First-principles data

We ran PBE on CoPdSi2 (space group P21) (+2% biaxial strain in the (100) plane) and found that its volume is 12.8 Å3/atom.

When MgSrO2 (space group P4/mmm) is calculated with r2SCAN, the heat of formation is -2.61 eV atom⁻¹.

When lithium zinc orthophosphate (space group I-4) is calculated with LDA+U, the harmonic mean of the directional hole effective masses is 2.746 m_0.

We ran PBE on Sc2V2GeSi (space group P4mm) and found that its density of electronic states g(E) within roughly 0.2 eV on either side of the Fermi level is 0.890 states/eV per atom, its spin polarisation of the electronic states near the Fermi level is 6.17 % and its largest atomic spin magnetic moment is 0.175 Bohr magnetons.

We ran LDA on AlRuTaTi (space group P4mm) (at the lattice parameters of TiTaRuCo) and found that its density of electronic states g(E) within roughly 0.2 eV on either side of the Fermi level is 1.018 states/eV per atom and its average electron speed at the Fermi level is 1.898 10⁵ m/s.

We ran SCAN on AgPtRu2 (space group P3m1) (external pressure of 4 GPa) and found that its density of electronic states g(E) within roughly 0.4 eV on either side of the Fermi level is 0.642 states/eV per atom.

When W2GeSi3 (space group Pm) is calculated with r2SCAN, the density of electronic states g(E) within roughly 0.4 eV on either side of the Fermi level is 0.120 states/eV per atom.

In the lab, unstrained MgSiN2 (Pna21) shows a band gap of 5.6 eV (X-ray emission and absorption). When beta-NaFeO2-type magnesium silicon nitride (ε_biax = +2% in the (010) plane) is calculated with PBEsol, the theoretical band gap is 3.83 eV.

We ran PBE+D3(BJ) on WReMoNbS8 (space group Pmm2) and found that its density of electronic states g(E) within roughly 0.4 eV on either side of the Fermi level is 0.358 states/eV per atom.

When distrontium nitride (space group R-3m) is calculated with rev-vdW-DF2, the heat of formation is -0.70 eV atom⁻¹.

When AlPt3 (space group Pm-3m) (at the lattice parameters of Pt3In) is calculated with CHGNet 0.3.0 (machine-learned potential), the GH is 7.16 GPa, the aggregate Young's modulus Y (VRH) is 21.11 GPa, the second-order elastic constant C11 is 153.7 GPa, the second-order elastic constant C12 is 129.1 GPa, the second-order elastic constant C44 is 4.91 GPa and the Poisson's ratio (Hill) is 0.474.

When TaNb3Co8 (space group P-4m2) is calculated with MACE-MPA-0 (machine-learned potential), the GH is 73.32 GPa, the aggregate Young's modulus Y (VRH) is 199.3 GPa, the second-order elastic constant C11 is 338.3 GPa, the second-order elastic constant C12 is 177.2 GPa, the second-order elastic constant C13 is 193.1 GPa and the second-order elastic constant C33 is 322.0 GPa.